First-principles data

At the PBEsol on r2SCAN geometries level, Sb_i in amorphous Si2N2O (q = +3, midgap Fermi level, mean over the most stable site in each supercell) (remark: not checked against measurements; a learned potential made the glass; the guest binds to a flaw of the glass in some cells; this method may prefer other sites) shows an E_sol (ref. bulk Sb) of 5.48 eV and a solution energy relative to a free Sb atom of 2.38 eV. According to RPBE on r2SCAN geometries, Pd on Ru's site in RuAl in Pm-3m (rich limits set by the pure elements or spontaneous vacancies, ignoring other compounds) (remark: not checked against measurements) has an E_sol(Pd), Ru-rich, μ_Pd = E_bulk(Pd) of -0.90 eV and an E_sol(Pd), Al-rich, μ_Pd = E_bulk(Pd) of -2.16 eV. According to r2SCAN+rVV10 on r2SCAN geometries, Cu_i in amorphous LaAlO3 (q = -1, midgap Fermi level, mean over the most stable site in each supercell) (remark: not checked against measurements; a learned potential made the glass) has an E_sol (ref. bulk Cu) of 3.23 eV and a solution energy relative to a free Cu atom of -0.90 eV. At the PBEsol on r2SCAN geometries level, an Au substitutional on Si (Au_Si) in pentatitanium trisilicide in P6_3/mcm, hexagonal (Δμ_i ≤ 0 and vacancy E_f ≥ 0 as the only bounds on the rich limits, no limits from other compounds) (remark: not checked against measurements) shows an E_sol(Au), Ti-rich, μ_Au = E_bulk(Au) of -0.57 eV and an E_sol(Au), Si-rich, μ_Au = E_bulk(Au) of 1.66 eV.